crystal  space group  case  theory  remark  result
diamond-cubic germanium(001) surface  Fd-3m  10.0 Å film, hydrogen-capped  PBEsol  -  VBM depth below vacuum 4.7 eV
SnGeCr4Si2Se12  -  sheet  LDA  doubtful  VBM depth below vacuum 5.8 eV
Sn4Ge3  C2/m  -  PBEsol  -  volume per atom 24 Å³ per atom
LuSH  P4/nmm  -  r2SCANh  -  calculated largest eigenvalue gap in the neighborhood of the Fermi level 1.271 eV; calculated energy gap between occupied and unoccupied states 1.271 eV
BaAgF3  Pm-3m  -  PW91  doubtful: the gap is so narrow that the bands may be inverted  hole effective mass m_h* harmonically averaged over directions 0.998 mₑ
GaIn4P5  Imm2  -  PBE  -  conduction-band effective mass 0.07 mₑ
TiGeSi  -  (010) slab, about 8 Å thick (on the ordered crystal's own axes), with Ta for the outermost Ge  MS2  -  calculated E_gap 0.0 eV
AlGa2ScO6  R3  substitutional Cd impurity at the Ga site (Cd_Ga) (site 2 of 2), 1 in 8  vdW-DF-cx  -  maximum local spin moment 0.101 μB
InBPAs(11-20) surface  P3m1  3.7 Å film  PBEsol  -  mean nearest-neighbour distance 2.065 angstrom; geometric slab thickness excluding atomic radii 2.606 angstrom; shortest interatomic contact 1.893 angstrom
L21 MnCo2Ti(110) surface  -  4.1 Å film  PBE  doubtful  E_surf 2.2 J/m2
NbTaP2O10  P4mm  -  PBEsol  -  formation energy per atom -2.6 eV per atom
I-copper tungsten sulfide  -  atomically thin sheet, 1 layer  r2SCAN+rVV10  -  calculated minimum direct energy gap 2.147 eV
Ti3AgCuTeP6O24  R3  -  r²SCAN  -  calculated E_gap 1.0 eV
marcasite iron ditelluride(010) surface  -  15.6 Å film  PBE  doubtful  mean nearest-neighbour distance 2.517 angstrom; geometric slab thickness excluding atomic radii 14.44 angstrom; shortest interatomic contact 2.427 angstrom
RbScO2  P63/mmc  (11-20) surface, 8.2 Å film  r²SCAN  doubtful: it includes the strain energy of another functional's geometry  E_surf 0.9 J/m2
Cd3HgS2Se2  Pmm2  Sb substituting for S (next to 2 Cd and 2 Hg), 1 in 8  PBEsol  -  calculated energy gap between occupied and unoccupied states 0.000 eV
ZnCdCl4  C2/m  -  PBEsol+D3(BJ)  -  formation energy per atom -1.3 eV per atom
In3Ru(001) surface  P4_2/mnm  10.9 Å film  r²SCAN  -  mean nearest-neighbour distance 2.677 angstrom; geometric slab thickness excluding atomic radii 10.56 angstrom; shortest interatomic contact 2.635 angstrom
GaIn3P2As2  Amm2  -  PBEsol  -  length of lattice vector a 4.159 angstrom; unit-cell parameter b 8.290 angstrom; unit cell dimension c 11.75 angstrom
GeSiO4(100) surface  Cmmm  9.1 Å film  r²SCAN  -  CBM depth below vacuum 4.9 eV
SnPdAg2  Pmmn  -  LDA  -  DOS within ~0.2 eV of E_F 0.331 states/eV per atom
AlSc2N3(001) surface  I4/mmm  13.0 Å film  LDA  -  CBM depth below vacuum 3.4 eV
Be4CdS3Se2(11-20) surface  R3m  3.6 Å film  r²SCAN  -  mean nearest-neighbour distance 2.078 angstrom; geometric slab thickness excluding atomic radii 2.711 angstrom; shortest interatomic contact 1.998 angstrom
BN  P-6m2  O substituting for N (site 1 of 2), 1 in 18  rev-vdW-DF2  -  length of lattice vector a 2.511 angstrom; unit cell dimension c 6.406 angstrom; average bond length at the dopant site (3 nearest neighbors) 1.498 angstrom; change in average atomic volume -1.074 %